Calculated properties

r²SCAN+rVV10 with HSE06 band edges gives V (110) on top of polar orthorhombic hafnia-type ZrO$_2$ (100) an electron Schottky barrier of 1.11 eV.